Relaxed structures from a DFT study of C on N's site next to a vacancy of O in Si2N2O (Cmc21)

They can include metastable forms and reference structures, such as a clean host or a free molecule. Learned potentials proposed many of the starting structures, and made any amorphous part.

A periodic cell (CN63O31Si64, charge +1), relaxed in HSE06:
159
Lattice="-4.4433 -8.2584 -9.7141 4.4433 8.2584 -9.7141 13.33 2.7528 0" pbc="T T T"
N 1.95 -0.68 -17.755
N 6.4 2.085 -17.736
N 11.373 2.073 -17.738
O 8.885 1.137 -17.256
O 13.326 3.898 -17.239
Si 1.567 0.823 -17
Si 7.317 0.827 -16.988
Si 10.456 0.82 -16.994
Si 11.754 3.586 -16.993
N 2.501 -2.073 -15.33
N 1.945 0.667 -15.33
N 6.94 0.684 -15.324
N 10.827 0.676 -15.325
N 2.476 3.416 -15.329
N 6.389 3.44 -15.315
N 11.384 3.43 -15.323
O -0.004 -1.159 -14.828
O 8.882 -1.151 -14.814
O 4.445 1.61 -14.82
O 8.883 4.357 -14.803
Si 1.565 -0.84 -14.576
Si 7.311 -0.828 -14.565
Si 10.452 -0.834 -14.571
Si 2.87 1.904 -14.581
Si 6.016 1.926 -14.567
Si 11.758 1.915 -14.575
Si 7.311 4.684 -14.566
Si 10.455 4.665 -14.582
N 2.512 -3.436 -12.899
N 6.403 -3.388 -12.895
N 1.924 -0.709 -12.898
N 6.934 -0.661 -12.897
N 10.828 -0.689 -12.901
N 2.506 2.014 -12.902
N 6.392 2.079 -12.897
N 11.39 2.056 -12.902
N 6.92 4.831 -12.897
N 10.831 4.798 -12.906
N 15.283 7.498 -12.882
O -0.003 -4.345 -12.37
O 4.436 -1.578 -12.378
O 8.889 1.158 -12.387
O 4.43 3.882 -12.36
O 13.329 3.899 -12.382
O 8.867 6.656 -12.379
Si -1.581 -4.68 -12.144
Si 1.563 -4.618 -12.123
Si 2.876 -1.92 -12.137
Si 6.01 -1.899 -12.139
Si 1.563 0.794 -12.138
Si 7.318 0.839 -12.14
Si 10.456 0.821 -12.146
Si 2.876 3.486 -12.127
Si 6.013 3.578 -12.139
Si 11.763 3.556 -12.144
Si 7.275 6.342 -12.148
Si 10.415 6.254 -12.136
N -1.959 -4.832 -10.477
N 1.954 -4.819 -10.464
N 2.492 -2.081 -10.468
N 6.373 -2.054 -10.461
N 1.949 0.66 -10.467
N 6.944 0.69 -10.467
N 10.833 0.671 -10.477
N 2.47 3.395 -10.463
N 6.388 3.435 -10.468
N 11.377 3.423 -10.477
N 6.927 6.186 -10.475
N 10.836 6.174 -10.481
N 11.31 8.936 -10.461
N 6.962 -4.788 -10.426
N 15.335 8.906 -10.426
O -0.004 -6.634 -9.957
O -0.002 -1.16 -9.964
O 8.879 -1.15 -9.958
O 4.444 1.601 -9.955
O 8.883 4.366 -9.974
O 13.321 7.159 -9.968
O 4.446 -3.906 -9.942
O 4.448 7.124 -9.941
Si -1.589 -6.332 -9.712
Si 1.542 -6.283 -9.662
Si 2.883 -3.572 -9.698
Si 6.016 -3.563 -9.698
Si 1.566 -0.842 -9.706
Si 7.311 -0.822 -9.715
Si 10.45 -0.835 -9.724
Si 2.871 1.895 -9.699
Si 6.015 1.926 -9.715
Si 11.756 1.912 -9.722
Si 7.311 4.681 -9.722
Si 10.454 4.659 -9.715
Si 6.022 7.434 -9.711
Si 11.75 7.401 -9.7
Si 14.903 7.398 -9.691
Si 16.217 10.222 -9.683
N 10.833 -0.691 -8.056
N 11.379 2.072 -8.057
N 6.943 4.832 -8.05
N 10.839 4.837 -8.06
N -1.952 -6.191 -8.041
N 2.494 -3.428 -8.032
N 6.384 -3.425 -8.023
N 1.945 -0.685 -8.038
N 6.939 -0.675 -8.037
N 2.504 2.062 -8.032
N 6.39 2.079 -8.04
N 11.371 7.584 -8.046
N 15.265 7.559 -8.026
O 13.333 3.907 -7.559
O -0.004 -4.367 -7.521
O 4.442 -1.592 -7.524
O 8.891 1.147 -7.535
O 4.443 3.905 -7.523
O 8.887 6.656 -7.533
Si -1.58 -4.681 -7.287
Si 1.569 -4.66 -7.264
Si 2.872 -1.918 -7.277
Si 6.01 -1.917 -7.287
Si 1.566 0.825 -7.286
Si 7.323 0.835 -7.303
Si 10.465 0.819 -7.306
Si 2.874 3.572 -7.277
Si 6.018 3.596 -7.301
Si 11.76 3.588 -7.312
Si 7.317 6.338 -7.289
Si 10.455 6.332 -7.281
N 11.377 3.45 -5.659
N 2.512 -2.065 -5.603
N 6.389 -2.071 -5.61
N 1.951 0.686 -5.616
N 6.947 0.691 -5.618
N 10.85 0.655 -5.647
N 2.5 3.433 -5.607
N 6.404 3.45 -5.625
N 10.833 6.192 -5.615
O 0.015 -1.143 -5.226
O 4.448 1.602 -5.108
O 8.899 4.355 -5.086
O 8.88 -1.128 -5.015
Si 1.56 -0.824 -4.876
Si 7.304 -0.824 -4.885
Si 10.472 -0.826 -4.866
Si 2.869 1.924 -4.86
Si 6.009 1.948 -4.923
Si 11.771 1.936 -4.922
Si 7.335 4.688 -4.862
Si 10.478 4.676 -4.851
N 1.907 -0.674 -3.19
N 6.871 -0.7 -3.195
N 2.534 2.061 -3.183
N 6.371 2.105 -3.212
C 11.407 2.111 -3.207
O 13.356 4.029 -2.604
Si 6.76 0.736 -2.391
Si 10.99 0.719 -2.384
Si 1.569 0.847 -2.424
Si 11.782 3.644 -2.399
N 1.973 0.669 -0.759

A periodic cell (CN63O31Si64, net moment 1 μB), relaxed in HSE06:
159
Lattice="-4.4433 -8.2584 -9.7141 4.4433 8.2584 -9.7141 13.33 2.7528 0" pbc="T T T"
N 1.922 -0.692 -17.761
N 6.406 2.069 -17.761
N 11.374 2.069 -17.755
O 8.892 1.127 -17.231
O 13.325 3.905 -17.235
Si 1.567 0.823 -17.004
Si 7.317 0.825 -16.997
Si 10.466 0.82 -16.992
Si 11.751 3.58 -17.001
N 2.484 -2.074 -15.33
N 1.954 0.678 -15.333
N 6.946 0.68 -15.323
N 10.846 0.67 -15.322
N 2.505 3.426 -15.329
N 6.392 3.428 -15.329
N 11.369 3.433 -15.329
O 8.904 -1.151 -14.781
O -0.002 -1.137 -14.813
O 4.448 1.596 -14.805
O 8.877 4.367 -14.808
Si 1.57 -0.825 -14.573
Si 7.327 -0.827 -14.566
Si 10.484 -0.841 -14.563
Si 2.875 1.919 -14.569
Si 6.019 1.922 -14.568
Si 11.755 1.928 -14.572
Si 7.302 4.677 -14.569
Si 10.45 4.679 -14.57
N 2.502 -3.423 -12.897
N 6.393 -3.402 -12.897
N 1.942 -0.677 -12.9
N 6.931 -0.667 -12.899
N 10.891 -0.685 -12.897
N 2.493 2.073 -12.898
N 6.391 2.083 -12.895
N 11.38 2.077 -12.901
N 6.929 4.831 -12.897
N 10.835 4.834 -12.901
N 15.167 7.552 -12.887
O 0.054 -4.483 -12.408
O 4.434 -1.583 -12.367
O 8.898 1.123 -12.395
O 4.414 3.919 -12.398
O 13.326 3.904 -12.377
O 8.899 6.666 -12.389
Si -1.536 -4.704 -12.147
Si 1.643 -4.712 -12.145
Si 2.863 -1.916 -12.138
Si 6.006 -1.9 -12.136
Si 1.569 0.832 -12.143
Si 7.32 0.838 -12.143
Si 10.475 0.819 -12.149
Si 2.836 3.596 -12.145
Si 5.99 3.593 -12.146
Si 11.752 3.587 -12.147
Si 7.323 6.338 -12.143
Si 10.477 6.353 -12.149
N -1.915 -4.839 -10.475
N 1.976 -4.835 -10.468
N 2.482 -2.071 -10.468
N 6.39 -2.058 -10.466
N 1.951 0.684 -10.472
N 6.952 0.689 -10.469
N 10.845 0.671 -10.478
N 2.498 3.441 -10.464
N 6.373 3.44 -10.473
N 11.366 3.436 -10.478
N 6.923 6.188 -10.474
N 10.827 6.196 -10.474
N 11.466 8.941 -10.466
N 6.94 -4.794 -10.424
N 15.158 8.942 -10.44
O 0.03 -6.683 -9.962
O 4.443 -3.879 -9.951
O 8.897 -1.155 -9.967
O -0.003 -1.132 -9.968
O 4.446 1.6 -9.952
O 8.874 4.366 -9.964
O 4.401 7.095 -9.979
O 13.326 7.037 -9.925
Si -1.548 -6.355 -9.717
Si 1.607 -6.351 -9.725
Si 2.869 -3.574 -9.709
Si 6.011 -3.557 -9.693
Si 1.568 -0.821 -9.715
Si 7.326 -0.823 -9.716
Si 10.475 -0.846 -9.733
Si 2.875 1.927 -9.716
Si 6.017 1.927 -9.716
Si 11.753 1.928 -9.727
Si 7.301 4.68 -9.718
Si 10.447 4.684 -9.726
Si 5.979 7.42 -9.72
Si 11.765 7.417 -9.703
Si 14.888 7.412 -9.686
Si 16.151 10.177 -9.727
N 10.847 -0.7 -8.065
N 11.38 2.07 -8.057
N 10.831 4.832 -8.056
N -1.937 -6.202 -8.046
N 2.492 -3.432 -8.039
N 6.38 -3.425 -8.023
N 1.939 -0.681 -8.042
N 6.936 -0.683 -8.046
N 2.498 2.068 -8.042
N 6.399 2.07 -8.044
N 6.934 4.822 -8.043
N 11.369 7.58 -8.04
N 15.288 7.566 -8.023
O 8.891 1.135 -7.563
O 0.006 -4.371 -7.531
O 4.433 -1.595 -7.514
O 4.453 3.887 -7.513
O 13.329 3.899 -7.515
O 8.877 6.653 -7.516
Si -1.566 -4.69 -7.292
Si 1.578 -4.685 -7.289
Si 2.859 -1.922 -7.282
Si 6.006 -1.916 -7.278
Si 1.574 0.828 -7.283
Si 7.322 0.823 -7.297
Si 10.461 0.808 -7.323
Si 2.882 3.569 -7.275
Si 6.026 3.573 -7.278
Si 11.749 3.583 -7.304
Si 7.302 6.332 -7.289
Si 10.453 6.334 -7.286
N 10.835 0.648 -5.662
N 2.468 -2.078 -5.614
N 6.377 -2.066 -5.605
N 1.974 0.671 -5.615
N 6.964 0.673 -5.623
N 2.517 3.414 -5.603
N 6.414 3.424 -5.608
N 11.356 3.433 -5.641
N 10.851 6.189 -5.618
O 8.887 -1.164 -5.156
O -0.023 -1.129 -5.052
O 8.893 4.375 -5.087
O 4.491 1.602 -4.993
Si 7.326 -0.839 -4.868
Si 10.451 -0.842 -4.872
Si 11.712 1.911 -4.898
Si 7.319 4.685 -4.856
Si 10.469 4.686 -4.859
Si 1.561 -0.828 -4.85
Si 2.899 1.907 -4.84
Si 6.081 1.915 -4.829
N 1.953 -0.681 -3.183
N 7.011 -0.683 -3.182
N 2.473 2.062 -3.182
N 6.606 2.068 -3.186
C 11.152 2.073 -3.177
O 13.312 3.858 -2.65
Si 1.562 0.819 -2.421
Si 7.545 0.8 -2.411
Si 10.132 0.764 -2.381
Si 11.728 3.613 -2.388
N 1.943 0.672 -0.75

A periodic cell (CN63O31Si64, charge -1), relaxed in HSE06:
159
Lattice="-4.4433 -8.2584 -9.7141 4.4433 8.2584 -9.7141 13.33 2.7528 0" pbc="T T T"
N 1.928 -0.689 -17.759
N 6.405 2.069 -17.759
N 11.37 2.069 -17.76
O 8.889 1.122 -17.224
O 13.325 3.902 -17.227
Si 1.568 0.824 -17.002
Si 7.313 0.821 -16.995
Si 10.467 0.82 -16.998
Si 11.747 3.576 -17.009
N 2.48 -2.076 -15.328
N 1.956 0.675 -15.331
N 6.945 0.681 -15.321
N 10.846 0.672 -15.323
N 2.497 3.422 -15.328
N 6.391 3.43 -15.328
N 11.365 3.435 -15.332
O -0.005 -1.133 -14.812
O 8.903 -1.145 -14.776
O 4.448 1.599 -14.802
O 8.872 4.364 -14.801
Si 1.57 -0.827 -14.571
Si 7.321 -0.83 -14.562
Si 10.484 -0.84 -14.563
Si 2.873 1.92 -14.566
Si 6.02 1.924 -14.566
Si 11.751 1.931 -14.575
Si 7.298 4.684 -14.567
Si 10.447 4.682 -14.571
N 2.507 -3.423 -12.893
N 6.404 -3.377 -12.891
N 1.938 -0.681 -12.897
N 6.928 -0.65 -12.896
N 10.895 -0.682 -12.897
N 2.497 2.063 -12.895
N 6.393 2.093 -12.893
N 11.378 2.081 -12.903
N 6.917 4.838 -12.897
N 10.829 4.837 -12.901
N 15.13 7.522 -12.881
O 0.059 -4.478 -12.401
O 4.435 -1.567 -12.355
O 8.901 1.132 -12.39
O 4.402 3.912 -12.394
O 13.324 3.902 -12.374
O 8.885 6.667 -12.393
Si 10.468 6.363 -12.152
Si -1.532 -4.705 -12.146
Si 1.651 -4.719 -12.144
Si 2.869 -1.916 -12.135
Si 6.014 -1.898 -12.137
Si 1.569 0.829 -12.142
Si 7.321 0.847 -12.142
Si 10.477 0.821 -12.148
Si 2.817 3.599 -12.146
Si 5.978 3.6 -12.144
Si 11.748 3.591 -12.147
Si 7.305 6.352 -12.148
N -1.916 -4.837 -10.474
N 1.979 -4.837 -10.464
N 2.478 -2.072 -10.466
N 6.387 -2.045 -10.46
N 1.954 0.683 -10.471
N 6.955 0.699 -10.466
N 10.85 0.673 -10.479
N 2.49 3.439 -10.461
N 6.367 3.446 -10.472
N 11.361 3.438 -10.48
N 6.919 6.193 -10.474
N 10.813 6.199 -10.474
N 11.468 8.936 -10.463
N 6.938 -4.791 -10.427
N 15.132 8.937 -10.423
O 0.028 -6.68 -9.959
O -0.004 -1.126 -9.968
O 8.898 -1.144 -9.963
O 8.869 4.365 -9.957
O 4.4 7.088 -9.955
O 4.444 -3.866 -9.944
O 4.447 1.603 -9.947
O 13.314 7.006 -9.899
Si -1.551 -6.356 -9.719
Si 1.611 -6.357 -9.728
Si 2.87 -3.574 -9.707
Si 6.02 -3.557 -9.703
Si 1.568 -0.821 -9.713
Si 7.325 -0.818 -9.715
Si 10.477 -0.841 -9.729
Si 2.873 1.931 -9.716
Si 6.018 1.933 -9.713
Si 11.751 1.932 -9.723
Si 7.296 4.687 -9.719
Si 10.444 4.687 -9.722
Si 5.971 7.424 -9.719
Si 11.758 7.415 -9.7
Si 14.873 7.413 -9.686
Si 16.14 10.175 -9.748
N 10.85 -0.696 -8.063
N 11.38 2.072 -8.058
N 10.836 4.83 -8.056
N -1.939 -6.2 -8.046
N 2.49 -3.431 -8.036
N 6.383 -3.421 -8.026
N 1.943 -0.68 -8.042
N 6.937 -0.678 -8.044
N 2.503 2.067 -8.04
N 6.404 2.073 -8.041
N 6.929 4.825 -8.043
N 11.359 7.579 -8.036
N 15.284 7.561 -8.02
O 8.898 1.134 -7.559
O 0.004 -4.374 -7.528
O 4.434 -1.596 -7.516
O 4.453 3.885 -7.507
O 13.334 3.901 -7.53
O 8.877 6.645 -7.511
Si -1.57 -4.688 -7.287
Si 1.576 -4.686 -7.288
Si 2.86 -1.922 -7.278
Si 6.008 -1.915 -7.28
Si 1.575 0.829 -7.281
Si 7.33 0.825 -7.292
Si 10.473 0.812 -7.303
Si 2.88 3.568 -7.274
Si 6.027 3.573 -7.272
Si 11.755 3.58 -7.291
Si 7.302 6.332 -7.286
Si 10.454 6.326 -7.275
N 10.847 0.642 -5.654
N 2.475 -2.071 -5.61
N 6.372 -2.064 -5.606
N 1.985 0.676 -5.617
N 6.963 0.673 -5.621
N 2.519 3.416 -5.6
N 6.418 3.425 -5.603
N 11.367 3.436 -5.643
N 10.85 6.185 -5.611
O 8.881 -1.168 -5.172
O -0.022 -1.107 -5.141
O 8.896 4.385 -5.093
O 4.496 1.609 -4.991
Si 1.539 -0.823 -4.86
Si 7.326 -0.838 -4.863
Si 10.445 -0.836 -4.865
Si 7.328 4.683 -4.851
Si 2.903 1.907 -4.835
Si 6.089 1.914 -4.818
Si 11.704 1.916 -4.831
Si 10.479 4.667 -4.839
N 1.926 -0.673 -3.186
N 7.004 -0.683 -3.182
N 2.48 2.061 -3.178
N 6.61 2.064 -3.178
C 11.201 2.055 -3.162
O 13.301 3.928 -2.635
Si 1.529 0.833 -2.423
Si 7.602 0.798 -2.408
Si 10.207 0.811 -2.408
Si 11.705 3.56 -2.42
N 1.938 0.674 -0.751

A periodic cell (CN63O31Si64, charge +1), relaxed in DD-r2SCAN (31.1% exact exchange):
159
Lattice="-4.4162 -8.2106 -9.6588 4.4162 8.2106 -9.6588 13.2486 2.7369 0" pbc="T T T"
N 1.934 -0.675 -17.652
N 6.358 2.074 -17.633
N 11.31 2.062 -17.635
O 8.832 1.135 -17.162
O 13.246 3.881 -17.144
Si 1.558 0.822 -16.903
Si 7.275 0.826 -16.891
Si 10.393 0.819 -16.896
Si 11.684 3.569 -16.896
N 2.492 -2.056 -15.241
N 1.929 0.668 -15.24
N 6.906 0.686 -15.234
N 10.757 0.677 -15.235
N 2.469 3.401 -15.239
N 6.345 3.425 -15.226
N 11.321 3.415 -15.233
O -0.002 -1.152 -14.747
O 8.83 -1.144 -14.732
O 4.42 1.599 -14.739
O 8.83 4.332 -14.722
Si 1.556 -0.833 -14.492
Si 7.27 -0.821 -14.482
Si 10.39 -0.827 -14.488
Si 2.855 1.895 -14.498
Si 5.98 1.917 -14.483
Si 11.688 1.906 -14.492
Si 10.391 4.64 -14.499
Si 7.268 4.659 -14.482
N 2.504 -3.415 -12.824
N 6.36 -3.367 -12.82
N 1.908 -0.703 -12.823
N 6.899 -0.655 -12.821
N 10.759 -0.684 -12.825
N 2.497 2.003 -12.826
N 11.328 2.045 -12.826
N 6.348 2.068 -12.821
N 6.884 4.805 -12.822
N 10.761 4.771 -12.831
N 15.182 7.456 -12.806
O 0 -4.316 -12.303
O 4.411 -1.563 -12.31
O 8.837 1.156 -12.32
O 4.402 3.867 -12.293
O 13.249 3.883 -12.314
O 8.814 6.624 -12.312
Si -1.568 -4.649 -12.075
Si 1.556 -4.588 -12.054
Si 2.86 -1.905 -12.067
Si 5.974 -1.884 -12.069
Si 1.554 0.793 -12.068
Si 7.276 0.838 -12.071
Si 10.393 0.819 -12.077
Si 2.86 3.469 -12.058
Si 11.693 3.539 -12.075
Si 5.976 3.562 -12.069
Si 10.353 6.222 -12.067
Si 7.234 6.309 -12.078
N -1.939 -4.8 -10.415
N 1.939 -4.787 -10.402
N 6.926 -4.755 -10.364
N 2.483 -2.064 -10.406
N 6.33 -2.037 -10.399
N 1.933 0.661 -10.406
N 6.909 0.691 -10.405
N 10.763 0.672 -10.415
N 2.463 3.38 -10.401
N 6.344 3.421 -10.406
N 11.314 3.409 -10.415
N 10.766 6.144 -10.42
N 6.892 6.156 -10.414
N 11.251 8.889 -10.4
N 15.236 8.859 -10.364
O -0.001 -6.596 -9.903
O 4.42 -3.882 -9.888
O -0.001 -1.153 -9.91
O 8.826 -1.143 -9.905
O 4.418 1.592 -9.901
O 8.83 4.341 -9.921
O 4.421 7.083 -9.886
O 13.241 7.114 -9.909
Si -1.576 -6.294 -9.656
Si 1.557 -0.835 -9.651
Si 7.269 -0.815 -9.659
Si 10.388 -0.828 -9.668
Si 5.979 1.917 -9.659
Si 11.686 1.903 -9.666
Si 10.391 4.635 -9.66
Si 7.268 4.656 -9.667
Si 5.985 7.393 -9.655
Si 1.535 -6.245 -9.607
Si 2.868 -3.549 -9.642
Si 5.98 -3.54 -9.642
Si 2.856 1.886 -9.643
Si 11.681 7.361 -9.644
Si 14.813 7.356 -9.634
Si 16.119 10.165 -9.627
N -1.933 -6.155 -7.993
N 2.485 -3.407 -7.983
N 6.341 -3.404 -7.975
N 1.929 -0.68 -7.99
N 6.904 -0.671 -7.989
N 10.763 -0.687 -8.008
N 2.496 2.051 -7.984
N 6.348 2.068 -7.992
N 11.316 2.061 -8.009
N 6.908 4.805 -8.002
N 10.769 4.81 -8.012
N 11.307 7.542 -7.998
N 15.17 7.516 -7.978
O -0.002 -4.336 -7.481
O 4.416 -1.577 -7.485
O 8.839 1.146 -7.496
O 4.419 3.888 -7.483
O 13.253 3.89 -7.517
O 8.834 6.623 -7.493
Si 7.281 0.834 -7.261
Si 10.403 0.818 -7.265
Si 5.983 3.579 -7.259
Si 11.69 3.571 -7.27
Si -1.567 -4.651 -7.246
Si 1.561 -4.63 -7.222
Si 2.857 -1.903 -7.235
Si 5.974 -1.902 -7.245
Si 1.557 0.824 -7.243
Si 2.86 3.554 -7.235
Si 7.275 6.306 -7.247
Si 10.391 6.299 -7.239
N 6.345 -2.054 -5.576
N 2.502 -2.048 -5.569
N 1.936 0.688 -5.581
N 6.912 0.691 -5.583
N 10.78 0.655 -5.613
N 2.493 3.417 -5.572
N 6.362 3.435 -5.591
N 11.314 3.436 -5.625
N 10.764 6.162 -5.581
O 0.015 -1.135 -5.199
O 4.424 1.593 -5.08
O 8.846 4.332 -5.06
O 8.827 -1.125 -4.995
Si 7.262 -0.818 -4.857
Si 5.976 1.939 -4.894
Si 11.7 1.926 -4.894
Si 1.55 -0.817 -4.847
Si 10.408 -0.821 -4.838
Si 2.855 1.915 -4.831
Si 7.293 4.664 -4.834
Si 10.415 4.652 -4.823
N 1.891 -0.669 -3.17
N 6.838 -0.693 -3.175
N 2.526 2.05 -3.162
N 6.333 2.093 -3.191
C 11.341 2.099 -3.185
O 13.275 4.011 -2.591
Si 6.729 0.735 -2.376
Si 10.917 0.717 -2.368
Si 1.56 0.846 -2.409
Si 11.711 3.627 -2.385
N 1.957 0.671 -0.753

A periodic cell (CN63O31Si64, net moment 1 μB), relaxed in DD-r2SCAN (31.1% exact exchange):
159
Lattice="-4.4162 -8.2106 -9.6588 4.4162 8.2106 -9.6588 13.2486 2.7369 0" pbc="T T T"
N 1.902 -0.688 -17.657
N 6.36 2.057 -17.657
N 11.307 2.057 -17.651
O 8.835 1.124 -17.135
O 13.24 3.887 -17.139
Si 1.554 0.822 -16.907
Si 7.271 0.823 -16.899
Si 10.399 0.818 -16.894
Si 11.677 3.562 -16.904
N 2.471 -2.058 -15.24
N 1.934 0.678 -15.243
N 6.908 0.681 -15.233
N 10.772 0.671 -15.231
N 2.493 3.41 -15.24
N 6.345 3.412 -15.239
N 11.302 3.417 -15.239
O -0.005 -1.13 -14.732
O 8.848 -1.145 -14.699
O 4.419 1.586 -14.723
O 8.82 4.341 -14.726
Si 1.557 -0.819 -14.489
Si 7.281 -0.82 -14.482
Si 10.417 -0.835 -14.479
Si 2.857 1.909 -14.485
Si 5.979 1.912 -14.484
Si 11.681 1.918 -14.488
Si 7.256 4.652 -14.486
Si 10.383 4.654 -14.486
N 2.489 -3.403 -12.821
N 6.345 -3.382 -12.821
N 1.922 -0.672 -12.824
N 6.891 -0.662 -12.823
N 10.818 -0.68 -12.821
N 2.481 2.061 -12.822
N 6.345 2.072 -12.819
N 11.313 2.066 -12.825
N 6.889 4.803 -12.821
N 10.761 4.807 -12.825
N 15.066 7.507 -12.812
O 0.053 -4.455 -12.341
O 4.404 -1.568 -12.3
O 8.842 1.121 -12.327
O 4.384 3.901 -12.33
O 13.242 3.887 -12.309
O 8.842 6.632 -12.321
Si -1.527 -4.674 -12.077
Si 1.631 -4.682 -12.075
Si 2.844 -1.901 -12.068
Si 5.966 -1.886 -12.066
Si 1.556 0.831 -12.073
Si 7.274 0.837 -12.074
Si 10.408 0.818 -12.079
Si 2.816 3.579 -12.075
Si 5.95 3.575 -12.076
Si 11.679 3.57 -12.077
Si 7.276 6.305 -12.073
Si 10.41 6.32 -12.079
N -1.899 -4.808 -10.413
N 1.956 -4.804 -10.406
N 6.9 -4.762 -10.362
N 2.47 -2.055 -10.406
N 6.343 -2.042 -10.404
N 1.932 0.685 -10.41
N 6.913 0.69 -10.407
N 10.771 0.671 -10.416
N 2.486 3.425 -10.402
N 6.326 3.424 -10.411
N 11.3 3.42 -10.416
N 6.883 6.156 -10.412
N 10.753 6.165 -10.412
N 11.399 8.892 -10.404
N 15.058 8.893 -10.377
O 0.027 -6.645 -9.908
O 4.413 -3.857 -9.898
O -0.006 -1.126 -9.915
O 8.84 -1.149 -9.913
O 4.417 1.59 -9.898
O 8.817 4.341 -9.91
O 13.243 6.995 -9.868
O 4.372 7.054 -9.925
Si -1.54 -6.318 -9.661
Si 1.594 -6.313 -9.669
Si 2.85 -3.552 -9.653
Si 1.555 -0.815 -9.659
Si 7.28 -0.817 -9.66
Si 10.408 -0.84 -9.678
Si 2.856 1.917 -9.66
Si 5.978 1.917 -9.66
Si 11.68 1.918 -9.671
Si 7.254 4.655 -9.662
Si 10.379 4.659 -9.67
Si 5.939 7.379 -9.664
Si 16.051 10.119 -9.67
Si 5.971 -3.535 -9.637
Si 11.691 7.375 -9.646
Si 14.794 7.369 -9.629
N -1.922 -6.166 -7.998
N 2.48 -3.412 -7.991
N 6.332 -3.405 -7.975
N 1.919 -0.677 -7.994
N 6.897 -0.68 -7.998
N 10.773 -0.696 -8.017
N 2.486 2.057 -7.994
N 6.353 2.059 -7.996
N 11.314 2.058 -8.009
N 6.895 4.794 -7.995
N 10.756 4.804 -8.007
N 11.302 7.536 -7.992
N 15.188 7.522 -7.974
O 0.003 -4.341 -7.492
O 4.403 -1.581 -7.474
O 8.835 1.132 -7.524
O 4.424 3.869 -7.473
O 13.245 3.882 -7.474
O 8.82 6.619 -7.476
Si 7.276 0.821 -7.256
Si 10.395 0.806 -7.281
Si 11.676 3.566 -7.262
Si -1.557 -4.66 -7.25
Si 1.565 -4.655 -7.246
Si 2.84 -1.909 -7.24
Si 5.965 -1.902 -7.236
Si 1.561 0.827 -7.24
Si 2.863 3.551 -7.233
Si 5.986 3.555 -7.236
Si 7.255 6.299 -7.247
Si 10.385 6.301 -7.243
N 2.457 -2.061 -5.58
N 6.33 -2.05 -5.571
N 10.761 0.647 -5.628
N 1.956 0.672 -5.581
N 6.925 0.673 -5.589
N 2.505 3.399 -5.568
N 6.368 3.409 -5.573
N 11.288 3.417 -5.607
N 10.777 6.158 -5.583
O 8.83 -1.159 -5.13
O 8.836 4.351 -5.061
O -0.024 -1.122 -5.028
O 4.462 1.592 -4.965
Si 11.639 1.901 -4.872
Si 1.549 -0.821 -4.822
Si 7.28 -0.833 -4.84
Si 10.384 -0.837 -4.844
Si 2.88 1.897 -4.811
Si 6.042 1.905 -4.801
Si 7.272 4.66 -4.827
Si 10.402 4.661 -4.831
N 1.933 -0.677 -3.162
N 6.971 -0.679 -3.162
N 2.461 2.05 -3.161
N 6.562 2.057 -3.166
C 11.087 2.061 -3.157
O 13.228 3.842 -2.637
Si 1.549 0.818 -2.407
Si 7.499 0.797 -2.396
Si 10.064 0.761 -2.366
Si 11.656 3.598 -2.373
N 1.923 0.673 -0.743
